Calculated properties

## Pd8Zn2Sb in C2/m
hybrid DFT (HSE06) results
remark: doubtful: it includes the strain energy of another functional's geometry
formation energy: -0.55 eV per atom

## β-PbO, tantalum incorporated on the lead sublattice, 1 of 16 replaced
DFT (r2SCAN) results
remark: doubtful: it includes the strain energy of another functional's geometry
substitution energy: -0.36 eV

## Si2CSn in Fmm2, (100) surface, 9.2 Å film
vdW-DF2 results
remark: doubtful: it includes the strain energy of another functional's geometry
surface energy: 0.79 J/m²

## Nb2CoSi2 in C2/m, monoclinic
r2SCAN+rVV10 results
density of states within about 0.4 eV of the Fermi level: 0.518 states/eV per atom

## Mg2HgZnS4 in I-42m, tetragonal
HSEsol results
calculated band gap: 2.78 eV

## Cs2UI6 in P-3m1, (10-10) surface, 14.3 Å film
DFT (PBEsol) results
remark: doubtful: the cells may be in different spin or electronic states, so their differences needn't come from the stated change
surface energy: 0.09 J/m²

## In3GaPAs3 in P3m1, trigonal, (11-20) slab, film 4.2 angstroms in thickness
DFT (PBEsol) results
electron affinity: 3.68 eV

## Ag2CdGeSe3Te in Cm, (010) surface, 8.4 Å film
DFT (r2SCAN) results
electron affinity: 4.46 eV

## ThSb, (110)-oriented film, about 11 Å thick, with gadolinium in place of the outermost thorium
DFT (PBEsol) results
work function: 3.97 eV

## Y3Pt2Au3 in P31m
DFT (PBEsol) results
density of states within about 0.4 eV of the Fermi level: 0.563 states/eV per atom

## Sc3AuO6 in P-1, triclinic, neutral oxygen monovacancy (next to 4 Sc), 30 atoms per supercell, pure elements as reference
optB86b-vdW results
remark: doubtful: it includes the strain energy of another functional's geometry
formation energy: 3.21 eV

## Cd3O2Cl2 in P2_1/c, monoclinic, (0 0 1) slab, film 6.0 angstroms in thickness
EV93 results
ionization potential: 6.04 eV

## FrZnAs in P-6m2, (11-20) surface, 6.4 Å film
r2SCAN+SOC results
ionization potential: 3.40 eV

## Te4As3PS2 in Cm, monoclinic
PET-OMAD-S+D3(BJ) (machine-learned potential) results
bulk modulus: 53 GPa

## IrNiCu2Al4 in Cmm2, orthorhombic, neutral iridium on the copper site, 32 atoms per supercell, pure elements as reference
SevenNet-0 (machine-learned potential) results
formation energy: -1.24 eV

## PdPt3Te8 in R-3, rhombohedral
DFT (LDA) results
volume: 23.3 Å³ per atom